Task: estimate the HSE06+D3 result for Bi4Se3S5 (Cm).
Answer: average volume per atom 25.7 Å3/atom

Q: What does r2SCAN-L give for YAu₂GaAl (P4/nmm, No. 129)?
A: The density of states N(E) averaged over approximately EF ± 0.4 eV is 0.441 states/eV per atom.

Q: What does r2SCAN meta-GGA give for a neutral Co_La center in La₂Co₃PtAs₄ (P4̄m2, No. 115) (30-atom simulation cell, with respect to the elemental phases)?
A: The E_form is 5.35 eV.

Task: estimate the DFT (PBEsol) result for a neutral V_Ti center in Pb₃Ti₂SnO₉ (Pmm2, No. 25) (30-atom simulation cell, with respect to the elemental phases).
Answer: E_form 13.11 eV

Q: What does r2SCAN meta-GGA give for a C_O center in LaYSbO₂ (I4mm, No. 107) (1-in-10 replacement)?
A: The density of states N(E) averaged over approximately EF ± 0.4 eV is 0.333 states/eV per atom.

Task: estimate the HISS result for YScN₂ (001) (I4₁/amd, No. 141) (film 13.9 angstroms in thickness).
Answer: calculated direct band gap 1.600 eV

Task: estimate the DFT-LDA result for a neutral Clᵢ center in Rb₂ScInCl₆ (R3̄, No. 148) (30 atoms per supercell).
Answer: total spin moment ms of the cell 1 μ_B and largest atomic spin magnetic moment 0.587 μ_B

Task: estimate the WC result for a neutral Se vacancy (site 3 of 4) in MgPbSn4Se6 (P2/m) (24-atom cell, from the pure elements) (remark: doubtful: it includes the strain energy of another functional's geometry).
Answer: E_form 2.41 eV